DFT results

tetragonal WPd5Au4 in P4/mmm, No. 123 by DFT (r2SCAN) → bulk modulus 185 GPa